| Compound | System | Functional | Remark | Energy gained by binding 2 separate interstitial H atoms from 3.5 Å into a-SiO₂ (positive if bound), E_F at the middle of the a-La₂O₃ band gap [eV] |
|---|---|---|---|---|
| V_O with 2 added H near the a-La₂O₃/a-SiO₂ interface | 1.6 Å into the a-SiO₂ from interface 1 | HSE | one site in one model; the defect moves or rebonds away from this site; the passivant doesn't stay bonded at the defect; binding against interstitial H probably comes from the glass's unlike sites, not an attraction; an unsure charge correction; its depth differs with its charge; not checked against measurements | 1.15 |